Calculated properties

Cd4HgZnS6 [P3m1], neutral Cd vacancy (site 4 of 4), 36-atom cell by r2SCAN+D3(BJ)-ATM (remark: doubtful: the moment doesn't fit the electron count, so bands are partly filled on this k-mesh) => net spin moment of the cell 0.721 μB, largest spin moment on one atom 0.098 μB